At the HSE06 hybrid DFT level, Cu on Zn's site next to N on O's site in wurtzite ZnO [P63mc] (charge +2, spin 1, about Cs symmetry, nucleus: O with 1 N at 1.36 Å and 2 Zn at 2.11 Å, 1.36 Å from the atom with the most spin) shows an isotropic ¹⁷O hyperfine coupling a of -12.9 MHz, an axial ¹⁷O hyperfine coupling b (A∥ = a + 2b) of -13.8 MHz, a quadrupole coupling eQVzz/h of ¹⁷O of -10.9 MHz, a field-gradient asymmetry η of 0.54, a net spin on the atom (in its Voronoi cell) of 0.221 electrons and a net s spin on the atom (in its PAW sphere) of 0.004 electrons.

At the rev-vdW-DF2 level, the reaction Mo(C6H6)2* → Mo(cyclo[CCHCHCHCHCH])(C6H6)* + H* on Mo(110) precovered with 9.1 NH per nm² (supercell area of 1.75 nm²) (remark: the barrier may be too high, as the path starts above the reactants' lowest state; the layer rearranges into a higher form than its reference, and a lower one may exist) shows a C-H distance in the transition state (breaking bond) of 1.43 Å, a magnitude of the transition state's imaginary frequency (rigid slab) of 957 cm-1, a net Bader charge on the adsorbate in the transition state of -0.87 e and a zero-point correction to the forward barrier of -0.15 eV.

According to r²SCAN ΔSCF on r²SCAN+rVV10 geometries, an O atom (in HOZn; bonded to H and Zn, and to Zn of the surface) of the adsorbed product of the step O-ZnEt* + H2O → O-Zn(OH)* + C2H6 (earlier: ZnEt2 binds at O-H and loses Et as C2H6) on a-InGaZnO4 (6.9 OH/nm²) (surface concentration Γ = 0.86 nm⁻²) (remark: not checked against measurements; one small patch, and a learned potential made the glass; the surface is metastable, as it has a lower form; the product may have lower forms) has a core-level O 1s binding-energy shift (relative to O bonded to 2 H in gaseous H2O) of -3.18 eV, an initial-state part of the O 1s shift (relative to O bonded to 2 H in gaseous H2O) of -0.17 eV and a final-state (screening) part of the O 1s shift (relative to O bonded to 2 H in gaseous H2O) of -3.01 eV.

According to r²SCAN+rVV10, the reaction O-H* + HfCp(NMe2)3 → O-Hf(C5H5)(NMe2)2* + HNMe2 (HfCp(NMe2)3 = (cyclopentadienyl)tris(dimethylamido)hafnium) on amorphous SiO2 with 4.1 OH per nm² (1.45 nm² cell) (remark: one patch of a glass that a learned potential made; the slab has a lower form) has a length of the new Hf-O bond in the product of 2.07 Å.

According to r²SCAN+rVV10//rev-vdW-DF2, the reaction Al(CH2CHCH2)Cl* → Al(CH2CHCH2)* + Cl* on Al/Co-terminated CoAl(110) (remark: this method puts whole depositions too far uphill; the slab's lower magnetic state isn't used) has a reaction energy (each species adsorbed separately) of -0.01 eV.

At the HSE06 hybrid DFT level, Si-site W in zinc-blende Si0.5Ge0.5 (ordered alloy, total magnetic moment 2 μB for q = 0 and 1 μB for q = -1) (remark: the same atoms are lower as another defect; the spin is unsure; such energies were too low in their lab check) shows a vertical photoionization energy (electron release from charge -1) of 0.08 eV and a vertical emission energy if radiative (hole capture at charge -1) of 1.01 eV.

According to transition-state theory on r²SCAN+rVV10, the reaction Ru(chd)(CO)3 → C9H7O3Ru* + H* (by C-H scission; Ru(chd)(CO)3 = tricarbonyl(1,3-cyclohexadiene)ruthenium) on bare Pt(111) (1.07 nm² cell, gas at 10 Pa) (remark: this method missed its lab check on sticking probabilities; its electronic state is in doubt; with estimated vibrations) has a log10 of the reaction probability per collision (250 °C) of 0.0.

At the ωB97M-V//ωB97X-D3(BJ) level, gas-phase fragmentation of the MoH(CO)⁻ anion to H⁻ and neutral Mo(CO) (remark: not checked against measurements; a ground state's spin is unsure) shows a dissociation energy at 0 K of 3.08 eV.

At the RPBE//rev-vdW-DF2 level, an adlayer of dmap on Ni/Si-terminated NiSi(111) (1.54 nm² cell, dmap: 1-dimethylamino-2-propoxide) (remark: not checked against measurements) shows a mean formation energy per adsorbate (0.6 per nm², against CH4(g), H2O(g), NH3(g) and H2(g)) of 5.03 eV, a mean formation energy per adsorbate (1.3 per nm², against CH4(g), H2O(g), NH3(g) and H2(g)) of 5.22 eV, a mean formation energy per adsorbate (1.9 per nm², against CH4(g), H2O(g), NH3(g) and H2(g)) of 5.33 eV, a mean formation energy per adsorbate (2.6 per nm², against CH4(g), H2O(g), NH3(g) and H2(g)) of 5.37 eV and a mean formation energy per adsorbate (3.9 per nm², against CH4(g), H2O(g), NH3(g) and H2(g)) of 5.81 eV.

At the r²SCAN on HSE06 geometries level, interstitial Ca in diamond cubic Si [Fd-3m] (charge +1, spin 1/2, about C3v symmetry, nucleus: Si with 4 Si at 2.36 Å, 7.07 Å from the atom with the most spin, mean of 3 alike) (remark: probably depends on the cell's size) shows a net spin on the atom (in its Voronoi cell) of 0.002 electrons.

At the scalar-relativistic MP2 level, an isolated Al⁰–Mo⁰ atom pair (lowest electronic state found, relative to the separated-atom limit) (remark: not checked against measurements) shows an interaction energy (0.6 Å apart) of 599.0 eV, an interaction energy (0.7 Å apart) of 365.6 eV, an interaction energy (0.8 Å apart) of 236.1 eV, an interaction energy (1 Å apart) of 102.5 eV, an interaction energy (1.1 Å apart) of 66.26 eV and an interaction energy (1.2 Å apart) of 42.96 eV.

At the HISS + one-dimensional multiphonon theory with HSE06 coupling level, a complex of the H interstitial and the H interstitial in monoclinic HfO2 [P2_1/c] (net magnetization 0 μB (q = 0), 1 μB (q = -1)) (remark: one charge is never the lowest (negative U); one vibration describes it poorly; from an extrapolated curve; such values missed their lab check badly, and real capture can be far faster) shows a direct multiphonon capture cross-section at 300 K (electron capture at charge 0) of 3.9e-21 cm².

According to transition-state theory on rev-vdW-DF2//r²SCAN+rVV10, MoOCl4 adsorbed on a full inhibitor layer of butylphosphonic acid (bound by BuPO3H2 → PC4H10O3* + ½ H2; 5.6 per nm²) on clean TiN (100) facet (surface cell area 1.78 nm²) (remark: not checked against measurements; each molecule is taken to wait as the bound ion; the adsorbed precursor is ionized, so this holds only at about one per cell; with estimated vibrations) has a Arrhenius activation energy of molecular desorption (400 °C) of 1.04 eV, a log10 of the rate constant of molecular desorption in s⁻¹ (250 °C) of 6.5, a log10 of the rate constant of molecular desorption in s⁻¹ (400 °C) of 8.8 and a log10 of the rate constant of molecular desorption in s⁻¹ (550 °C) of 10.2.

At the HSE06 ΔSCF on r²SCAN+rVV10 geometries level, a surface Al atom (bonded to 5 O, and to O of the adsorbate; 1.9 Å below the adsorbate-free surface's top heavy atom) beside intact adsorbed tBuCOOH on a-Al2O3 (7.2 OH/nm²) (surface concentration Γ = 0.90 nm⁻²) (remark: one small patch, and a learned potential made the glass; the surface is metastable, as it has a lower form; its calibration, in a metal, may not carry over) shows a core-level Al 2p3/2 binding energy (from the vacuum level of the adsorbate-free surface, calibrated to one measured line) of 79.99 eV.

According to PBE0-D3(BJ) on r²SCAN+rVV10 geometries, one Ne atom in hydrogenated amorphous silicon carbonitride (a-SiCN:H, 39 at.% H, Si36N22C28H54 cell) (at the bottleneck of one simulation cell, centered 2.17 Å from the nearest atom of the unperturbed glass, shortest guest–host contact Ne···H 2.28 Å) (remark: not checked against measurements; the glass is a bond-switching model) has a barrier to permeation (highest point of the easiest path through the glass, relative to the free gas) of 0.06 eV and a barrier to diffusion (highest point of the easiest path through the glass, relative to the lowest site) of 0.14 eV.

At the r²SCAN + Landauer transport level, B at the Σ = 9 (221)[1-10] symmetric tilt grain boundary in fcc Rh (interstitial, 4.62 solute atoms/nm²) (remark: this method missed its lab check on pure metals' clean boundaries; may not be converged) shows a specific resistance added to the clean boundary's of 0.068 fΩ m², a specific resistance of 0.472 fΩ m², a mean electron reflection probability of 51.6 % and a Landauer conductance per area of 1.093 ×10¹⁵ S/m².

According to HSE06 hybrid DFT, a complex of the N self-interstitial and the H interstitial in AlN (charge -1, spin 1/2, about Cs symmetry, nucleus: H with 1 N at 1.01 Å, part of the defect, 2.81 Å from the atom with the most spin) (remark: this charge is never the stable one) has an isotropic ¹H hyperfine coupling a of 75.1 MHz, an axial ¹H hyperfine coupling b (A∥ = a + 2b) of -7.48 MHz, a net spin on the atom (in its Voronoi cell) of 0.060 electrons, a net s spin on the atom (in its PAW sphere) of 0.018 electrons and a net p spin on the atom (in its PAW sphere) of 0.003 electrons.

At the ωB97X-D3(BJ) level, the protolysis reaction MoF6(g) + HN(CH3)2(g) → Mo(N(CH3)2)F5(g) + HF(g) shows a reaction entropy at 298 K and 1 bar of 8.5 J/(mol K) and a zero-point contribution to the reaction enthalpy of -10.4 kJ/mol.

According to optB88-vdW//rev-vdW-DF2, an adlayer of tmm on Ru(0001) (1.02 nm² cell, tmm: trimethylenemethane) (remark: a forced packing, past saturation; lies above a mixture of thinner and denser layers in rev-vdW-DF2) has a mean formation energy per adsorbate (4.9 per nm², against CH4(g) and H2(g)) of 3.76 eV.

According to r²SCAN ΔSCF, a Zn atom (neighbours O at 1.97, 1.98 and 2.12 Å; H at 1.60 Å; nearest metal Zn at 2.59 Å; 1.6 Å from the defect) at interstitial H (charge -1; as H on metal; nearest metals Zn at 1.6 Å, Zn at 1.7 Å, In at 2.7 Å, In at 3.4 Å and Ga at 3.6 Å) in amorphous phase of In-Ga-Zn-O with 5:1:6 cation stoichiometry (remark: not checked against measurements; a learned potential made the glass; usually not the lowest form at this charge; includes a lasting rearrangement of the glass; without the cell's charged background, about 0.2 eV higher per unit of positive charge) has a core-level Zn 2p binding-energy shift (relative to its element's mean in the defect-free film) of 0.19 eV.

According to a collision-limit estimate on ωB97M-V//PBE0-D3(BJ), the gas-phase reaction ZrCl3(NEtMe) → ZrCl2(NEtMe) + Cl (remark: not checked against measurements) has a log10 of an upper bound on the high-pressure rate constant in s⁻¹ (200 °C) of -37.1, a log10 of an upper bound on the high-pressure rate constant in s⁻¹ (300 °C) of -27.7 and a log10 of an upper bound on the high-pressure rate constant in s⁻¹ (400 °C) of -21.1.

According to r2SCAN meta-GGA, an O atom (bonded to 2 Ga and 1 Zn; 1.61 Å from the defect) at interstitial H (charge -1; as a hydroxyl; nearest metals Ga at 2.4 Å, Ga at 2.4 Å, Ga at 2.5 Å, Ga at 2.5 Å and Ga at 2.6 Å) in amorphous oxide of Ga and Zn in the atomic ratio 2:1 (remark: not checked against measurements; a learned potential made the glass; metals trap two of the electrons, and in HSE06 such forms are almost never as stable as charge +1; without the cell's charged background, about 0.2 eV higher per unit of positive charge; with the core hole its sign may differ) has an initial-state O 1s binding-energy shift (relative to its element's mean in the defect-free film) of 0.51 eV and an initial-state O 1s binding-energy shift (relative to the same atom without the defect) of 0.46 eV.

According to CCSD(T)//ωB97X-D3(BJ), gaseous RhO(OH)2 (name: dihydroxooxorhodium) (remark: not checked against measurements; a ground state's spin is unsure) has an adiabatic ionization energy of 10.13 eV, an adiabatic electron affinity of 2.19 eV and an anion vertical detachment energy of 2.32 eV.

At the scalar-relativistic r²SCAN level, an isolated Ga⁰–Hf⁰ atom pair (lowest-energy electronic state found) shows an energy of the next electron configuration found above the lowest (0.6 Å apart) of 0.65 eV, an energy of the next electron configuration found above the lowest (0.7 Å apart) of 0.52 eV, an energy of the next electron configuration found above the lowest (0.8 Å apart) of 0.42 eV, an energy of the next electron configuration found above the lowest (0.9 Å apart) of 0.31 eV, an energy of the next electron configuration found above the lowest (1 Å apart) of 0.20 eV and an energy of the next electron configuration found above the lowest (1.1 Å apart) of 0.43 eV.

According to LAK on r²SCAN geometries, an O atom (neighbours Ga at 1.82 Å (which has 4 O), Zn at 1.94 Å (4 O), Ga at 1.97 Å (4 O); 2.6 Å from the defect) at interstitial H (charge -1; as H on metal; nearest metals Ga at 1.6 Å, Zn at 1.8 Å, Ga at 3.0 Å, Ga at 3.3 Å and Zn at 3.4 Å) in amorphous phase of In-Ga-Zn-O with 1:3:2 cation stoichiometry (remark: such values missed their lab check; a learned potential made the glass; usually not the lowest form at this charge) has a quadrupole coupling C_Q of ¹⁷O of 6.11 MHz and a field-gradient asymmetry η of 0.39.

According to r²SCAN ΔSCF, a complex of N-site O and Si-site Al in beta-N4Si3 [P6_3/m] (charge 0, on the N site with 3 Si at 1.73 Å, atom: O with 2 Si at 1.74 Å and 1 Al at 1.89 Å, part of the defect) (remark: such values missed their lab check) has a core-level O 1s binding-energy shift (relative to O on N's site at charge +1) of -0.95 eV, an initial-state part of the O 1s shift (relative to O on N's site at charge +1) of -1.15 eV and a final-state (screening) part of the O 1s shift (relative to O on N's site at charge +1) of 0.20 eV.

At the RPBE//rev-vdW-DF2 level, adsorbed CH2C on silicon-terminated MoSi2(10-11) (hexagonal polymorph) (remark: the same calculation in rev-vdW-DF2 missed its lab check) shows a formation energy (against CH4(g) and H2(g)) of 2.62 eV.

At the harmonic transition-state theory on RPBE//rev-vdW-DF2 level, the elementary step SiCl3CH3* + * → SiCl2CH3* + Cl* on Cu(111) shows a log10 of the backward rate constant in s⁻¹ (300 °C, per site at unit coverages) of 1.1 and a log10 of the reaction probability per collision from the gas (300 °C) of -18.6.

According to PBE0-D3(BJ)//ωB97X-D3(BJ), gaseous PtO3 (name: platinum trioxide) (remark: the double hybrid and the other functionals disagree) has an adiabatic ionization energy of 10.93 eV.

At the PBE0-D3(BJ)//ωB97X-D3(BJ) level, the gas-phase dissociation Hf(OtBu)2 → Hf(OtBu) + OtBu (remark: not checked against measurements) shows a bond dissociation energy at 0 K of 5.14 eV.

According to LC-ωPBE-D3(BJ)/SMD//B3LYP-D4, the oxidation reaction of GeH2(SiH3)-SiH3 (cluster representation of SiGe) at its Ge–Si bond with the aqueous H2O2/F⁻ system (3 extra explicit H2O, preassociated etchant at 1 mol/L, multistep oxidation) (remark: this method missed its lab check; the change with temperature is unreliable; ωB97M-V's barriers for Ge and SiGe are far above those from measured etch rates) has a log10 of the Eyring rate per bond in s⁻¹ (80 °C, 1 mol/L of preassociated etchant) of -8.4.

At the r²SCAN+rVV10 level, a shorted capacitor of wurtzite Al0.67Sc0.33N (0001) between Al(111) electrodes (8 cation planes thick, ordered alloy with zigzag chains of the rarer cation, fcc Al strained to fit the film, abrupt single-domain model, with 1/3 F added for each outermost cation at its top interface, polarized toward the top interface, at the interface that the polarization points toward) (remark: not checked against measurements; an electrode reconstructed) shows an areal density of contacts from the film's F to the electrode's Al of 3.6 per nm², a shortest length of contacts from the film's F to the electrode's Al of 1.78 Å, a mean length of contacts from the film's F to the electrode's Al of 1.78 Å, an areal density of contacts from the film's Sc to the electrode's Al of 10.9 per nm², a shortest length of contacts from the film's Sc to the electrode's Al of 3.28 Å and a mean length of contacts from the film's Sc to the electrode's Al of 3.30 Å.